DFT results

TlTaCl6 (space group R-3, rhombohedral), start: HSE06 / G0W0 from HSE06 (with r2SCAN's spin-orbit coupling added) / lowest direct HSE06+G0W0 bandgap with SOC 5.08 eV / G0W0+SOC offset of the lowest direct gap above the band gap (HSE06 starting point) 0.16 eV